When the (100) surface of Sc2NiSi6 [Cmmm] (no spin) is calculated with r²SCAN, the work function is 4.39 eV.
We ran r²SCAN+rVV10 on the (111) surface of WCoP [Pnma] (no spin) and found that its work function is 4.66 eV.
When a (101)-oriented CaAu surface [Cmcm, orthorhombic] is calculated with r²SCAN, the work function is 2.97 eV.
When a (0001)-oriented PmAl3 surface [P63/mmc, hexagonal] is calculated with r²SCAN, the work function is 3.70 eV.
We ran r²SCAN+rVV10 on the (0001) surface of CsLa4InTe4 [R-3m] and found that its work function is 1.62 eV.
We ran r²SCAN on the (012) surface of FeCo2Si3 [P212121] and found that its work function is 4.82 eV.
When the (111) surface of PtCuBe2 [Fm-3m] is calculated with r²SCAN, the work function is 4.46 eV.
When the (0001) surface of In3Hf6N4 [P-6m2] is calculated with r²SCAN, the work function is 4.22 eV.